Computed values

Compound	Space group	Functional	Calculated density [g/cm³]	Average nearest-neighbor distance [angstrom]	Cell parameter a [angstrom]	Unit cell dimension c [angstrom]	Re-site bond length averaged over the 6 nearest neighbours [angstrom]
ReSSe	P-6m2	PBE+D3(BJ)	9.263	2.465	3.158	12.34	2.465